Computed values

SiGe [Cm, No. 8] by PBEsol → E$_f$ 0.02 eV per atom
Ag$_2$Ba [P6/mmm, No. 191], (11$\bar{2}$0)-oriented surface, slab thickness = 12.0 Å by r2SCAN → mean distance to the closest neighbouring atom 3.013 Å, extent of the slab's atomic coordinates along the surface normal 9.639 Å, separation of the closest pair of atoms 2.775 Å
FeCoPtNi [R3m], (11-20) surface, 3.9 Å film by PBEsol+DMFT → computed bandgap 0.00 eV
Hf2Ni2Au [P4/mbm] by PBEsol → atomic volume 15.5 Å3/atom
Hf4Zr3C7 [R3m] by r2SCAN → density of states within about 0.4 eV of the Fermi energy 0.133 states/eV per atom
AlRhHf [Pnma, No. 62], (010)-oriented surface, slab thickness = 8.5 Å by r2SCAN → mean distance to the closest neighbouring atom 2.549 Å, extent of the slab's atomic coordinates along the surface normal 6.590 Å, separation of the closest pair of atoms 2.508 Å
CsVCl6 [F-43m], Sn substituting for V, 1 in 4 by SCAN (remark: doubtful: the moment doesn't fit the electron count, so bands are partly filled on this k-mesh) → computed largest spacing between adjacent energy levels near the Fermi level 1.039 eV, computed E$_{gap}$ (HOMO-LUMO) 0.000 eV
In5GaP2Sb4 [P1], Sn substituting for In (site 3 of 5), 1 in 10 by r2SCAN+SOC (remark: doubtful: it includes the strain energy of another functional's geometry) → energy of substitution 0.93 eV
ZnMgS$_2$ [Cm, No. 8] by SevenNet-0 (machine-learned potential) → Hill-averaged shear modulus G$_H$ 25.25 GPa, isotropic Young's modulus in the Voigt–Reuss–Hill (VRH) scheme 66.71 GPa, Hill-averaged Poisson ratio 0.321, longitudinal wave speed c$_L$ in a polycrystal 5.699 km s⁻¹, isotropic aggregate V$_S$ 2.926 km s⁻¹, elastic-constant Debye temperature T$_D$ 350.1 K
Ir$_3$NbRu$_6$Cu$_6$ [P3m1, No. 156] by r2SCAN → E$_f$ 0.08 eV per atom
TiZr$_5$C$_6$ [C2/m, No. 12], (100)-oriented surface, slab thickness = 20.8 Å by PBEsol → density of states within about 0.2 eV of the Fermi energy 0.144 states/eV per atom
AgNi2GaF8 [Cmmm], neutral F vacancy (3-fold site), 24-atom cell by rMS-RPBEl → computed E$_{gap}$ (HOMO-LUMO) 0.330 eV
Li4Pt3Si [R32], Ge substituting for Si, 1 in 4 by r2SCAN → unit-cell edge length a 6.945 Å, length of lattice vector c 16.36 Å, average nearest-neighbor distance at the 10-coordinate dopant site 2.602 Å, change in cell volume per atom 0.882 %
SnCo$_2$Zr$_2$ [P4/mbm, No. 127] by MGGAC → density of states within about 0.2 eV of the Fermi energy 0.733 states/eV per atom
GaAl$_3$Pd$_2$Sc$_3$ [P$\bar{6}$, No. 174] by HSE06 → density of states within about 0.4 eV of the Fermi energy 0.461 states/eV per atom
NiRb$_2$Br$_5$ [I4mm, No. 107], (100)-oriented surface, slab thickness = 11.1 Å by HISS → computed bandgap 1.12 eV
Tl$_6$SePo$_2$ [C2/m, No. 12], (100)-oriented surface, slab thickness = 8.9 Å by r2SCAN-L → density of states within about 0.2 eV of the Fermi energy 0.071 states/eV per atom
La$_8$GeSe$_4$S$_3$ [R$\bar{3}$m, No. 166], V$_\text{Se}^{×}$ (site 1 of 2), relative to the pure elements, supercell of 32 atoms by PET-OMat-S (machine-learned potential) → defect formation enthalpy ΔH$_f$ 4.21 eV
MnTl$_2$GeCl$_6$ [R$\bar{3}$, No. 148], (10$\bar{1}$0)-oriented surface, slab thickness = 8.3 Å by HISS (remark: not the ground state) → ionization energy 7.27 eV
As2SSe2 [C2/m], I substituting for Se (3-fold site), 1 in 12 by PET-OMat-S+D3(BJ) (machine-learned potential) → energy of substitution 0.12 eV
Ti3Mo2Ni [P4/mmm] by r2SCAN → density of states within about 0.4 eV of the Fermi energy 1.052 states/eV per atom
PbSn$_4$Se$_5$S [C2/m, No. 12] by r2SCAN → density of states within about 0.4 eV of the Fermi energy 0.376 states/eV per atom, Sn$_5$Se$_5$S–Pb$_5$Se$_5$S mixing energy (C2/m endmembers as reference) -15.32 meV per atom
Pd$_3$SrSi [C2/m, No. 12], Ag$_\text{Pd}$ (12-fold site), site fraction 1/18 by HSE06 → density of states within about 0.4 eV of the Fermi energy 0.316 states/eV per atom
In$_8$Se$_7$S [P3m1, No. 156], F$_\text{i}^{×}$, simulation box of 48 atoms by GAM (remark: doubtful: the moment doesn't fit the electron count, so bands are partly filled on this k-mesh) → net μ$_{spin}$ per cell 0.556 Bohr magnetons, highest spin moment of any atom 0.035 Bohr magnetons